Within DFT-PBEsol, I substituting for Te in Y4As3Te (P63/mmc) (1 in 6) is found to have a substitution energy of 0.64 eV.
Within DFT (LDA), the (100) Pb3S2Se surface (Immm) (thickness t = 8.4 Å) is found to have a calculated band gap of 1.14 eV.
Ga at the Cu position (site 2 of 2) in famatinite-type Cu3SbSe4 (1 out of 12) was studied in PET-MAD-S 1.6 (machine-learned potential), where its substitution energy equals -0.48 eV.
The (010) surface of Rb2Cu2ZrS4 (C2/m) (3.8 Å film) was studied in r2SCAN+rVV10, where its ionization energy equals 3.97 eV.
Pb2GeO4 (Pmc2_1) was studied in DFT-PBEsol, where its formation energy equals -1.10 eV per atom.
A neutral In-site vacancy in Rb2TlInO4 (P2/m) (simulation box of 32 atoms) was studied in DFT-r2SCAN, where its net spin moment of the cell equals 3 μB and its largest spin moment on one atom equals 0.260 μB.
Within DFT-PBEsol, CaNiO3 (I4/mcm) is found to have a density of states within about 0.2 eV of the Fermi level of 0.958 states/eV per atom, a spin polarisation near the Fermi level of -38.70 % and a largest spin moment on one atom of 0.207 μB.
Within DFT-PBEsol, the (010) Au2Al surface (Cmc2_1) (thickness t = 8.9 Å) is found to have a density of states within about 0.2 eV of the Fermi level of 0.382 states/eV per atom.